{"formula": "low-density amorphous InGaZnO4 (4.75 g/cm³)", "case": "O atom (bonded to 2 Ga and 2 Zn; to 1 Ga and 2 Zn without the defect; 2.94 Å from the defect) at an O vacancy holding two H (charge 0; as two H on metals; the missing O was bonded to 2 In and 1 Ga; nearest metals Ga at 1.7 Å, In at 2.0 Å, In at 2.4 Å, Ga at 3.3 Å and Zn at 3.8 Å)", "xc": "r2SCAN meta-GGA", "remark": "not checked against measurements; a learned potential made the glass; with the core hole its sign may differ", "initial-state O 1s binding-energy shift (relative to its element's mean in the defect-free film) [eV]": 0.23, "initial-state O 1s binding-energy shift (relative to the same atom without the defect) [eV]": 0.40}